A Ga atom (bonded to 5 O; 3.99 Å from the defect) at interstitial H (charge -1; as H on metal; nearest metals Zn at 1.6 Å, In at 2.0 Å, In at 3.3 Å, Ga at 3.4 Å and In at 3.6 Å) in amorphous In-Ga-Zn oxide (In:Ga:Zn = 2:2:1) was studied in HSE06 on r²SCAN geometries (remark: such values missed their lab check; a learned potential made the glass; usually not the lowest form at this charge; includes a lasting rearrangement of the glass), where its nuclear quadrupole coupling constant C_Q of ⁷¹Ga equals -15.0 MHz. Within r²SCAN+rVV10, the reaction O-SiH2I* + H2O → O-SiH2(OH)* + HI (co-reactant's ligand exchange; following O-H* + SiH2I2 → O-SiH2I* + HI; the grafted Si is bonded to one O of the surface) on silanol-terminated SiO$_{2}$(101) in the α-cristobalite structure, α$_{OH}$ = 4.9 OH/nm² (single silanols only) (1.63 nm² cell) (remark: not checked against measurements) is found to have an adsorption energy prior to reaction, negative for binding of -0.74 eV, a net reaction energy including product desorption, from separated reactants to separated products of -0.46 eV, a reaction energy ΔE, separated reactants → adsorbed products (before desorption) of -0.75 eV and a product desorption energy of 0.29 eV. An O atom (of a hydroxyl; neighbours Zn at 2.00 Å (which has 4 O), Zn at 2.03 Å (4 O), Zn at 2.08 Å (6 O); H at 1.002 Å; 1.0 Å from the defect) at interstitial H (charge +1; as a hydroxyl; nearest metals Zn at 2.4 Å, Zn at 2.4 Å, Zn at 2.5 Å, Zn at 2.7 Å and Zn at 2.8 Å) in amorphous In-Ga-Zn oxide (In:Ga:Zn = 1:1:4) was studied in LAK ΔSCF on r²SCAN geometries (remark: a learned potential made the glass; without the cell's charged background, about 0.2 eV higher per unit of positive charge), where its O 1s XPS binding energy shift vs. the mean over O atoms in the defect-free film equals 0.98 eV. Within HSE06 on r²SCAN geometries, an In atom (bonded to 5 O at 2.03 to 2.52 Å) in amorphous oxide with a metal composition of In:Ga:Zn = 1:4:1 (defect-free, quenched sample 1) (remark: such values missed their lab check, which had only other elements; a learned potential made the glass) is found to have a ¹¹⁵In C_Q of -260 MHz. Within r²SCAN+rVV10, a bilayer of WSSe (S-W-Se from the bottom) on MoSSe (S-Mo-Se from the bottom) with its upper layer shifted 1/6 of the cell's long diagonal from AbA AcA stacking (sites lettered from the bottom, anions in capitals, strained to a common lattice, AbA BaB is at 1/3) (remark: not checked against measurements) is found to have an E − E(AbA BaB) of 43.91 meV per unit cell, a vertical separation between the closest atomic planes of neighboring layers of 3.526 Å and a ΔV (top vacuum − bottom vacuum) of 1420.6 mV. isolated Ag atom on defective free-standing ML 1H-MoSe$_{2}$ (one V_Se, upper Se sublayer) was studied in r²SCAN+rVV10 (remark: this method missed its lab check), where its E$_{b}$ at the lowest-energy site, relative to the free atom (positive = bound) equals 2.76 eV, its transition-state energy for penetration relative to the free atom equals 2.06 eV, its energy at the most stable site relative to bulk Ag equals 0.41 eV, its transition-state energy for passing through the sheet, relative to bulk Ag equals 5.22 eV, its ΔE at the most stable site, relative to an adatom on the defect-free sheet equals -1.91 eV and its E$_{TS}$ for penetration vs. adatom on the pristine sheet equals 2.90 eV. Within ωB97M-V//ωB97X-D3(BJ), the gas-phase dissociation Cu(acac)(N2)⁺ → Cu(acac) + N2⁺ (acac: acetylacetonato) (remark: not checked against measurements) is found to have an energy change on dissociation at 0 K of 8.85 eV. Within B2GP-PLYP-D3(BJ)//ωB97X-D3(BJ), the gas-phase dissociative electron attachment e⁻ + Ge(NH2) → Ge⁻ + NH2 (remark: not checked against measurements) is found to have a minimum energy thermochemically required for the reaction at 0 K of 2.48 eV. Within ωB97M-V without VV10//ωB97X-D3(BJ), gaseous Se(OH)2 (name: dihydroxoselenium) is found to have a dipole moment of 0.15 D. three-coordinated Si defect (2 × Si, 1 × O neighbors) near the interface of Si(001) with HfO$_{2}$ (0.6 Å into the Si from interface 2, the lower (001) face of Si against HfO2, total charge 0, reaction: Si• + H2 → Si-H + H) was studied in HSE (remark: one path at one site in one model; the released atom ends up bonded, not free; this method missed its lab check), where its E$_{IS}$ relative to neutral DB + H$_{2}$(g) equals 0.27 eV, its transition-state energy, E$_{TS}$, with the bare neutral dangling bond and H$_{2}$ in the gas phase as the energy zero equals 0.99 eV, its E$_{FS}$ relative to neutral DB + H$_{2}$(g) equals 0.26 eV and its reaction energy from isolated reactants to isolated products equals 0.96 eV. gaseous NF2 (name: nitrogen difluoride) was studied in B2GP-PLYP-D3(BJ)//ωB97X-D3(BJ) (remark: not checked against measurements), where its vertical ionization energy equals 12.14 eV, its adiabatic ionization energy (AIE) equals 11.69 eV, its vertical electron affinity equals 0.39 eV, its electron affinity (adiabatic) equals 1.04 eV and its VDE of the anion equals 1.56 eV. Ta on B's site in cubic BAs (space group F-43m) was studied in DD-RSH-CAM, where its 0–0 transition energy for electron capture starting from charge state +1 equals 1.06 eV. Within r²SCAN, Zn at the (11$\bar{2}$3)[1$\bar{1}$00] symmetric tilt grain boundary of hcp Ru (most stable site, one solute atom per 0.83 nm²) is found to have a nearest Ru neighbour distance from the Zn solute of 2.67 Å, an atoms-in-molecules (AIM) charge of the Zn solute atom of 0.35 e and a Voronoi cell volume of the Zn solute of 15.6 Å^3. Within RPBE//r²SCAN+rVV10, the etch step *WO2 + *F → WO2F(g) (the W is an adatom, and takes F from the terrace) on W(110) bearing 3.5 terrace F per nm² (1.13 nm² cell) (remark: not checked against measurements; the open-shell product is less sure) is found to have an energy of reaction with the products at infinite separation of 3.52 eV and an E$_{des}$ of the gaseous product of 3.80 eV. substitutional P at a lattice site 4.0 Å below the ferromagnetic Ni(111) surface was studied in RPBE on rescaled rev-vdW-DF2 geometries (remark: the same calculation in rev-vdW-DF2 missed its lab check on pure metals), where its energy to replace one nickel atom with phosphorus, referred to gaseous PH$_{3}$ less 3/2 H$_{2}$ and to ferromagnetic solid nickel equals -0.68 eV. Within ωB97M-V/SMD//B3LYP-D4, the aqueous reaction SiH$_{3}$-OH + HF$_{2}$⁻ (Si–O bond scission) (3 further explicit waters, etchant at 1 mol/L, associative path) (remark: this method missed its lab check; no saddle was found, so a constrained structure stands in for it) is found to have a ΔG(separated reactants → Si-O cleavage TS3) at 25 °C of 26.5 kJ/mol.